formula, space group, system, functional, remark, result
Al₄CuNi₂, R3m, -, PET-OMat-S (machine-learned potential), without LO-TO splitting, highest Γ-point phonon frequency 371 cm^-1
Cs4RuO4, C2/m, "(010) surface, 9.9 Å film", LDA, -, largest on-site spin moment 1.294 μ_B
VZnO₃, Cmcm, "chlorine substitutional on oxygen (Cl_O) (4-fold site), site fraction 1/18", TASK, -, total spin moment ms of the cell 7 μ_B; largest on-site spin moment 1.535 μ_B
ruthenium dioxide, C2/m, "(100) slab, 20.7 Å slab", GGA-PBEsol, -, electronic DOS in a window of about ±0.2 eV centered on the Fermi energy 0.571 states/eV per atom